Calculated properties

According to HSE06 hybrid DFT, RbMgMnCl$_6$ (space group C2) has an average volume per atom of 29.3 A^3/atom.

According to DFT-LDA, Ba$_3$Sc$_4$O$_9$ (space group R$\bar{3}$m) (remark: doubtful: it includes the strain energy of another functional's geometry) has an enthalpy of formation of -3.77 eV atom⁻¹.

At the DFT-LDA level, neutral V$_{S}$ (next to 2 Mo and 1 Ti) in ordered TiW$_{0.5}$Mo$_{0.5}$S$_4$ (space group Pmm2) (relative to the pure elements, supercell of 24 atoms) (remark: doubtful: it includes the strain energy of another functional's geometry) shows an E$_{form}$ of 2.42 eV.

At the DFT (PBEsol) level, a (100) film of YTe2 (about 11 Å thick) shows a calculated energy gap of 0.00 eV.

At the r2SCAN+rVV10 level, the (001) face of Co$_4$AgSe$_8$ (space group F$\bar{4}$3m) (film thickness 14.9 Å) (remark: doubtful: it includes the strain energy of another functional's geometry) shows a γ$_{surf}$ of 0.55 J/m2.

At the r2SCAN+rVV10 level, S$_{O}$ in Li$_5$AuO$_4$ (space group C2/m) (substituted fraction x = 1/16) shows a substitutional energy of 2.47 eV.

At the HSE06 hybrid DFT level, the (001) surface of Mg2YGa4 (space group C2/c) (5.7 Å film) shows a workfunction of 3.82 eV.

At the r2SCAN meta-GGA level, the (010) face of In$_2$AlSb$_3$ (space group Cmc2$_1$) (film thickness 9.1 Å) shows a workfunction of 4.38 eV.

According to r2SCAN meta-GGA, a 2D slab of ZrSnS$_2$Se$_2$ (-0.5% in-plane biaxial strain) has a D(E) averaged from about 0.4 eV below to about 0.4 eV above E$_F$ of 0.104 states/eV per atom.

According to HISS, Re$_{Cu}$ in Cu3Au-type PtCu$_3$ (substituted fraction x = 1/24) has a D(E) averaged from about 0.4 eV below to about 0.4 eV above E$_F$ of 0.210 states/eV per atom.

According to WC+SOC, Mg4TeS3 (space group Amm2) has a calculated energy gap of 1.84 eV.

At the DFT (PBEsol) level, the (001) face of Pt$_3$Ge$_2$Si$_2$ (space group C2/m) (film thickness 5.0 Å) (remark: doubtful) shows a D(E) averaged from about 0.2 eV below to about 0.2 eV above E$_F$ of 0.593 states/eV per atom.

At the r2SCAN meta-GGA level, Ga$_{Sb}$ in Sr$_4$Bi$_2$Sb (space group I$\bar{4}$2d) (substituted fraction x = 1/4) (remark: doubtful: a label or description may not fit the structure that was computed) shows an average distance from the impurity site to the 8 nearest atoms of 3.515 Å.

According to HSE06 hybrid DFT, Co$_{Cu}$ (7-fold site) in SrHfCu$_4$Al$_2$ (space group P$\bar{6}$m2) (substituted fraction x = 1/16) has a substitutional energy of 0.93 eV.

At the r2SCAN meta-GGA level, Mo$_{Hf}$ in MgHfBi (space group I4/mmm) (substituted fraction x = 1/10) shows a D(E) averaged from about 0.4 eV below to about 0.4 eV above E$_F$ of 0.403 states/eV per atom.

At the DFT (PBEsol) level, Ni substituting for Zn (site 4 of 5) in Sr2CuZn7 (space group C222) (1 in 21) shows a D(E) averaged from about 0.4 eV below to about 0.4 eV above E$_F$ of 0.519 states/eV per atom.

According to r2SCAN meta-GGA, Ag$_4$In$_2$B$_2$PSe$_7$ (space group P1) (dopants far apart) has a calculated width of the largest electronic gap close to E$_F$ of 0.889 eV and a calculated energy gap between occupied and unoccupied states of 0.000 eV.

According to DFT (PBEsol), a 2D slab of BSe has an E$_{vac}$ − E$_{CBM}$ of 2.82 eV.

According to vdW-DF, As$_2$Te$_5$ (space group C2/m) has a D(E) averaged from about 0.4 eV below to about 0.4 eV above E$_F$ of 0.157 states/eV per atom.

At the HSE06 hybrid DFT level, neutral N$_{P}$ in Al$_5$NP$_4$ (space group I$\bar{4}$) (supercell of 30 atoms) shows a calculated width of the largest electronic gap close to E$_F$ of 2.175 eV and a calculated energy gap between occupied and unoccupied states of 2.175 eV.

At the OFR2 level, the (110) face of Ir$_8$Cu (space group I4/mmm) (film thickness 11.4 Å) shows a D(E) averaged from about 0.2 eV below to about 0.2 eV above E$_F$ of 1.320 states/eV per atom.

According to HSE06 hybrid DFT, Ga$_{Si}$ in anticotunnite Mg$_2$Si (substituted fraction x = 1/16) has a substitutional energy of 0.30 eV.

At the PET-OMat-S (machine-learned potential) level, Bi substituting for Ge in SrMg6Ge2 (space group P4/mmm) (1 in 8) shows a substitutional energy of 0.34 eV.

At the HSE06 hybrid DFT level, Cu$_2$CdSiS$_3$Se (space group Cm) shows a minimum distance between any two atoms of 2.143 Å.

According to PET-OMat-S (machine-learned potential), the (001) face of Ni$_3$Si$_4$ (space group C2/m) (film thickness 17.9 Å) has a γ$_{surf}$ of 1.48 J/m2.

At the DFT (PBEsol) level, neutral V$_{As}$ (site 2 of 4) in In$_3$Al$_3$As$_4$Sb$_2$ (space group Cm) (relative to the pure elements, supercell of 36 atoms) (remark: doubtful) shows an E$_{form}$ of 2.46 eV.

According to HSE06 hybrid DFT, Fr2PtH2 (space group I4/mmm) has an effective mass of electrons of 0.33 m0.

At the DFT (PBEsol) level, neutral V$_{Ga}$ (4-fold site) in Sr$_2$Cu$_4$Ga$_3$Sn (space group P$\bar{4}$m2) (relative to the pure elements, supercell of 30 atoms) shows an E$_{form}$ of 1.27 eV.

At the HSE06 hybrid DFT level, Ga$_{Si}$ in Cu$_2$FeSiSe$_4$ (space group Fmm2) (substituted fraction x = 1/4) shows a calculated width of the largest electronic gap close to E$_F$ of 0.597 eV, a calculated energy gap between occupied and unoccupied states of 0.597 eV, a net spin magnetic moment per cell of 1 μ_B and a maximum local spin moment of 3.741 μ_B.

At the LDA (VWN) level, the (110) face of HfTiMoPd (space group P4mm) (film thickness 9.1 Å) (remark: doubtful: it includes the strain energy of another functional's geometry) shows a γ$_{surf}$ of 2.33 J/m2.

At the PET-OMat-S (machine-learned potential) level, the (010) face of Y$_2$NiGe (space group P2$_1$/m) (film thickness 4.1 Å) shows a γ$_{surf}$ of 1.17 J/m2.

At the HISS level, the (100) surface of PtAg2 (space group P2/m) (13.8 Å film) (remark: doubtful) shows a workfunction of 4.70 eV.